Computed values

La2Lu2S4SeTe (space group No. 5) by DFT-r2SCAN → maximum zone-centre vibrational frequency of the computational cell 324.9 cm⁻¹
AlInSb2 (space group No. 115) by DFT-PBEsol → maximum zone-centre vibrational frequency of the computational cell 307.4 cm⁻¹, energy of mixing ΔE_mix (reference states: InSb and AlSb, both in space group F-43m) 7.804 meV per atom
MnO (manganous oxide) (space group No. 160) by DFT-PBEsol → maximum zone-centre vibrational frequency of the computational cell 481.7 cm⁻¹, largest atomic spin magnetic moment 3.682 Bohr magnetons [measured: MnO (rock-salt, Fm-3m): ordered moment = 4.7 μB (for Mn)]
SSi2Te3 (space group No. 8) by DFT (LDA) → maximum zone-centre vibrational frequency of the computational cell 505.4 cm⁻¹
BaO4Pb2Sr (space group No. 65) by DFT-HSE06 → maximum zone-centre vibrational frequency of the computational cell 417.1 cm⁻¹
In2SSi (space group No. 122) by DFT-r2SCAN → maximum zone-centre vibrational frequency of the computational cell 357.3 cm⁻¹
MgSe3Te2Zn4 (space group No. 1) by DFT-PBEsol → maximum zone-centre vibrational frequency of the computational cell 286.8 cm⁻¹, energy of mixing ΔE_mix (reference states: MgZn4Se5 and MgZn4Te5, both in space group I-4) 17.05 meV per atom, reciprocal of the direction-averaged inverse hole effective mass 0.270 mₑ
AgInMnTe3 (space group No. 1), -1.5% biaxial strain in the (100) plane by PET-OMat-S (machine-learned potential) → maximum zone-centre vibrational frequency of the computational cell 191.4 cm⁻¹, strain energy 2.023 meV per atom, mean in-plane normal stress in the tension-positive convention -0.631 GPa
As2Cs2Na3Rb (space group No. 166) by DFT-HSE06 → maximum zone-centre vibrational frequency of the computational cell 264.2 cm⁻¹
Co2B (space group I4/mcm) by MACE-MPA-0 (machine-learned potential) → maximum zone-centre vibrational frequency of the computational cell 504.6 cm⁻¹
fluorite-type platinum dialuminide by DFT-PBEsol → maximum zone-centre vibrational frequency of the computational cell 324.5 cm⁻¹
B7GaN8 (space group No. 156) by DFT-r2SCAN → maximum zone-centre vibrational frequency of the computational cell 1121 cm⁻¹, energy of mixing ΔE_mix (reference states: GaN and BN, both in space group P63mc) 186.5 meV per atom
KSbO2 (space group C2/c) by DFT-HSE06 → maximum zone-centre vibrational frequency of the computational cell 631.5 cm⁻¹
BaCuLiO4Sr (space group No. 47) by PBEsol+U → maximum zone-centre vibrational frequency of the computational cell 551.2 cm⁻¹, energy of mixing ΔE_mix (reference states: LiSr2CuO4 and LiBa2CuO4, both in space group P4/mmm) 10.83 meV per atom
BaPbO3 (barium lead oxide) (space group No. 140), on the lattice of BaZrO3 by SevenNet-l3i5+D3(BJ) (machine-learned potential) → maximum zone-centre vibrational frequency of the computational cell 606.1 cm⁻¹
At2Cs2K2O (space group No. 139) by DFT-PBEsol → maximum zone-centre vibrational frequency of the computational cell 261.4 cm⁻¹
WC-type ZrSe (space group P-6m2) by PET-OMAD-S (machine-learned potential) → maximum zone-centre vibrational frequency of the computational cell 244.6 cm⁻¹
AsHSrZn (space group No. 156) by DFT-r2SCAN → maximum zone-centre vibrational frequency of the computational cell 1239 cm⁻¹
AuSiSrZn2 (space group No. 42) by PET-OMat-S (machine-learned potential) → maximum zone-centre vibrational frequency of the computational cell 284.4 cm⁻¹, energy of mixing ΔE_mix (reference states: SrAuZn3 and SrAuSi3, both in space group I4mm) -54.36 meV per atom
H6Na2O6Pt (space group No. 147) by HSE06+D3 → maximum zone-centre vibrational frequency of the computational cell 3653 cm⁻¹
Si3Sn (space group No. 31) by DFT-r2SCAN → maximum zone-centre vibrational frequency of the computational cell 486.3 cm⁻¹
CdMg5Te6 (space group No. 157) by DFT-PBEsol → maximum zone-centre vibrational frequency of the computational cell 257.7 cm⁻¹
Pt2TaV (space group No. 123) by PET-OMAD-S (machine-learned potential) → maximum zone-centre vibrational frequency of the computational cell 250.6 cm⁻¹, energy of mixing ΔE_mix (reference states: VPt and TaPt, both in space group P4/mmm) -11.47 meV per atom
AsCs3Ga3H3Sb2 (space group No. 146) by DFT-r2SCAN → maximum zone-centre vibrational frequency of the computational cell 1641 cm⁻¹, energy of mixing ΔE_mix (reference states: CsGaSbH and CsGaAsH, both in space group P3m1) 0.578 meV per atom
Cd4O3S (space group No. 215) by DFT-r2SCAN → maximum zone-centre vibrational frequency of the computational cell 431.6 cm⁻¹, energy of mixing ΔE_mix (reference states: CdS and CdO, both in space group F-43m) 44.34 meV per atom
Ca3Mn2O5 (space group No. 71) by MACE-MPA-0 (machine-learned potential) → maximum zone-centre vibrational frequency of the computational cell 558.9 cm⁻¹
GeNi10Si (space group No. 2) by DFT-r2SCAN (remark: doubtful) → maximum zone-centre vibrational frequency of the computational cell 315.1 cm⁻¹
InNbS4 (space group P2/c) by DFT-HSE06 → maximum zone-centre vibrational frequency of the computational cell 412.9 cm⁻¹
Sn4SSe2Te (space group Pmm2) by DFT-r2SCAN → maximum zone-centre vibrational frequency of the computational cell 202.3 cm⁻¹
Cd2HgZnTeSe2S (space group Pm) by DFT-r2SCAN → maximum zone-centre vibrational frequency of the computational cell 260.6 cm⁻¹, energy of mixing ΔE_mix (reference states: Cd2HgZnSe3S and Cd2HgZnTe3S, both in space group Pmm2) 8.681 meV per atom
Mn3S2Te2Zn (space group No. 6), +1.2% shear strain between [001] and [010] by DFT-r2SCAN (remark: doubtful: the differences between the cells may be largely numerical noise or rounding) → maximum zone-centre vibrational frequency of the computational cell 314.6 cm⁻¹
FePdSc2 (space group No. 123) by PET-OMat-S (machine-learned potential) → maximum zone-centre vibrational frequency of the computational cell 314.4 cm⁻¹